DFT results

Sn3Pb7Au3Pt7Zr7Y3 (R3m) by r2SCAN+rVV10 → bulk modulus B 119 GPa